Computed values

PET-MAD-S 1.6 (machine-learned potential) predicts that a sheet of CdBr2 has a mean in-plane Young's modulus of the sheet of 26.02 N/m. BLYP gives a nanosheet of CdCl2 a mean in-plane Young's modulus of the sheet of 21.24 N/m.